Calculated properties

Formula	Case	Method	Remark	d_O-Ir [angstrom]	Oxygen–silicon bond distance to the adsorbate [angstrom]
(2×2)-O_fcc/Ir(111) at θ_O = 0.25	surface O atom (bonded to Ir, and to Si of the adsorbate; 0.8 Å above the adsorbate-free surface's top heavy atom) beside reacted trisilylamine (split into H4NSi3 (on Ir and O) and 5 × H (on Ir)), at a coverage of 0.98/nm²	r2SCAN+rVV10	other products may be lower	2.06	1.61